Within DFT-LDA, fluorite-type CoSi2 is found to have a density of states within about 0.2 eV of the Fermi level of 0.330 states/eV per atom, a mean Fermi velocity of 7.758 10⁵ m/s, a shear modulus (Hill average) of 76.37 GPa, a Young's modulus (Hill average) of 203.5 GPa, an elastic constant C11 of 273.9 GPa and an elastic constant C12 of 166.6 GPa. In experiments on CoSi2 (Fm-3m), the Young's modulus is 160 GPa, the C11 is 225 GPa (single crystal, 298 K, ultrasonic) and the C12 is 138 GPa (single crystal, 298 K, ultrasonic).
Within PET-OMAD-S (machine-learned potential), NbSi (Cmmm) is found to have a lowest optical phonon at the zone centre (negative if imaginary) of -73.56 cm⁻¹.
antifluorite Na2Se (Fm-3m) (+2% uniaxial strain along [001], other dimensions held) was studied in DFT (PBE), where its energy relative to the unstrained cell equals 0.905 meV/atom and its uniaxial stress, positive in tension equals 0.878 GPa.
Within DFT (PBE), Sn5Si3 (P3m1) (at 2 GPa) is found to have a lattice constant a of 4.300 Å, a lattice constant c of 14.34 Å, a density of 4.901 g/cm³ and a mean distance to the nearest neighbour of 2.595 Å.
Within PBEsol+D3(BJ), ordered In0.5Ga0.5Se (R3m) is found to have a volume of 25.6 Å³ per atom.
SnC7 (Pmm2) was studied in DFT (PBEsol), where its theoretical band gap equals 0.00 eV.
Sc2Ge2Te5 (P-3m1) was studied in MS2, where its theoretical smallest direct gap equals 0.753 eV.
GaYInScN4 (P2/m) was studied in PET-OMat-S (machine-learned potential), where its bulk modulus equals 159 GPa.